{"compound": "Mg6AuAg", "space_group": "P4/mmm", "system": "P4/mmm ordering, 67% unlike pairs", "method": "MACE-MPA-0 (machine-learned potential)", "energy relative to the P4/mmm order with 33% unlike pairs [meV/atom]": 1.936}
{"compound": "BaSrHf2O6", "space_group": "P4/mmm", "system": "P4/mmm ordering, 67% unlike pairs", "method": "PBE", "energy relative to the P4/mmm order with 33% unlike pairs [meV/atom]": 1.639}
{"compound": "BaSrTi2O6", "space_group": "Fm-3m", "method": "SevenNet-l3i5+D3(BJ) (machine-learned potential)", "energy relative to the P4/mmm order with 33% unlike pairs [meV/atom]": 7.123}
{"compound": "Ba2FeNbO6", "space_group": "P4/mmm", "system": "P4/mmm ordering, 67% unlike pairs", "method": "PET-OMat-S (machine-learned potential)", "energy relative to the P4/mmm order with 33% unlike pairs [meV/atom]": -12.51}